Computed values

formula, space group, functional, result
monoclinic Sn₃ZnPt₂Ca₂, "Cm, #8", r2SCAN, 46 component of the elastic stiffness tensor in Voigt notation -1.1 GPa
cubic Al₄Ni₃, "Ia3̄d, #230", r2SCAN, 11 component of the elastic stiffness tensor in Voigt notation 279 GPa; 12 component of the elastic stiffness tensor in Voigt notation 92.2 GPa; 44 component of the elastic stiffness tensor in Voigt notation 106 GPa
NaPrTiO4, P4/nmm, r2SCAN, 11 component of the elastic stiffness tensor in Voigt notation 224 GPa; 12 component of the elastic stiffness tensor in Voigt notation 63.8 GPa; 13 component of the elastic stiffness tensor in Voigt notation 98.7 GPa; 33 component of the elastic stiffness tensor in Voigt notation 159 GPa; 44 component of the elastic stiffness tensor in Voigt notation 52.7 GPa; 66 component of the elastic stiffness tensor in Voigt notation 78.3 GPa
monoclinic AlGa₃Ca₂, "Cm, #8", r2SCAN, 11 component of the elastic stiffness tensor in Voigt notation 109 GPa; 12 component of the elastic stiffness tensor in Voigt notation 31.2 GPa; 13 component of the elastic stiffness tensor in Voigt notation 24.2 GPa; 22 component of the elastic stiffness tensor in Voigt notation 107 GPa; 23 component of the elastic stiffness tensor in Voigt notation 38.0 GPa; 33 component of the elastic stiffness tensor in Voigt notation 103 GPa
monoclinic SnY₄PS₂, "P2/m, #10", r2SCAN, 44 component of the elastic stiffness tensor in Voigt notation 62.8 GPa; 55 component of the elastic stiffness tensor in Voigt notation 63.1 GPa; 66 component of the elastic stiffness tensor in Voigt notation 54.3 GPa; 15 component of the elastic stiffness tensor in Voigt notation -18.2 GPa; 25 component of the elastic stiffness tensor in Voigt notation 14.8 GPa; 35 component of the elastic stiffness tensor in Voigt notation 4.2 GPa
Pd2Au3Sn8, P2/m, r2SCAN, 44 component of the elastic stiffness tensor in Voigt notation 24.8 GPa; 55 component of the elastic stiffness tensor in Voigt notation 20.8 GPa; 66 component of the elastic stiffness tensor in Voigt notation 31.5 GPa; 15 component of the elastic stiffness tensor in Voigt notation -0.7 GPa; 25 component of the elastic stiffness tensor in Voigt notation -5.4 GPa; 35 component of the elastic stiffness tensor in Voigt notation -14.9 GPa
YFe(AsO4)2, I-4m2, r²SCAN+U, 11 component of the elastic stiffness tensor in Voigt notation 233 GPa; 12 component of the elastic stiffness tensor in Voigt notation 50.8 GPa; 13 component of the elastic stiffness tensor in Voigt notation 110 GPa; 33 component of the elastic stiffness tensor in Voigt notation 338 GPa; 44 component of the elastic stiffness tensor in Voigt notation 65.0 GPa; 66 component of the elastic stiffness tensor in Voigt notation 27.8 GPa
BiSnBS4, P21, r²SCAN+rVV10, 44 component of the elastic stiffness tensor in Voigt notation 5.9 GPa; 55 component of the elastic stiffness tensor in Voigt notation 13.5 GPa; 66 component of the elastic stiffness tensor in Voigt notation 10.8 GPa; 15 component of the elastic stiffness tensor in Voigt notation -4.9 GPa; 25 component of the elastic stiffness tensor in Voigt notation -1.9 GPa; 35 component of the elastic stiffness tensor in Voigt notation 4.7 GPa
monoclinic NbLuO₄, "C2/m, #12", r2SCAN, 46 component of the elastic stiffness tensor in Voigt notation 3.8 GPa
Mg5In6Ga, Immm, r2SCAN, 44 component of the elastic stiffness tensor in Voigt notation 14.7 GPa; 55 component of the elastic stiffness tensor in Voigt notation 18.8 GPa; 66 component of the elastic stiffness tensor in Voigt notation 13.4 GPa
triclinic C₂H₄LiNaO₅, "P1̄, #2", r²SCAN+rVV10, 44 component of the elastic stiffness tensor in Voigt notation 15.7 GPa; 55 component of the elastic stiffness tensor in Voigt notation 6.7 GPa; 66 component of the elastic stiffness tensor in Voigt notation 6.0 GPa; 14 component of the elastic stiffness tensor in Voigt notation -3.8 GPa; 15 component of the elastic stiffness tensor in Voigt notation 0.9 GPa; 16 component of the elastic stiffness tensor in Voigt notation -0.9 GPa
monoclinic Ga₄Y₃Ge₂, "C2/m, #12", r2SCAN, 46 component of the elastic stiffness tensor in Voigt notation -5.4 GPa
cubic RhMgNaH₆, "F4̄3m, #216", r2SCAN, 11 component of the elastic stiffness tensor in Voigt notation 104 GPa; 12 component of the elastic stiffness tensor in Voigt notation 29.1 GPa; 44 component of the elastic stiffness tensor in Voigt notation 34.0 GPa
orthorhombic In₄AgPdSr₂, "Amm2, #38", r2SCAN, 44 component of the elastic stiffness tensor in Voigt notation 19.5 GPa; 55 component of the elastic stiffness tensor in Voigt notation 19.3 GPa; 66 component of the elastic stiffness tensor in Voigt notation 45.2 GPa
rhombohedral Al₉Rh₈Ti₁₃, "R3m, #160", r2SCAN, 11 component of the elastic stiffness tensor in Voigt notation 284 GPa; 12 component of the elastic stiffness tensor in Voigt notation 95.3 GPa; 13 component of the elastic stiffness tensor in Voigt notation 96.8 GPa; 33 component of the elastic stiffness tensor in Voigt notation 289 GPa; 44 component of the elastic stiffness tensor in Voigt notation 90.7 GPa; 14 component of the elastic stiffness tensor in Voigt notation 5.2 GPa
monoclinic V₂TiC₃, "C2/m, #12", r2SCAN, 46 component of the elastic stiffness tensor in Voigt notation 19.2 GPa